DFT results

| Formula | Symmetry | Functional | Result |
|---|---|---|---|
| In6CoLa | #123 | HSE03 | calculated E_g 0.00 eV |
| Co3Mo2 | #166 | EAM (force field) | elastic stiffness constant C44 43.30 GPa; VRH Poisson's ratio 0.354; polycrystalline longitudinal elastic wave velocity v_l 4.986 km s⁻¹; transverse sound velocity v_t of the polycrystalline aggregate 2.372 km s⁻¹; θ_D from elastic constants 335.3 K |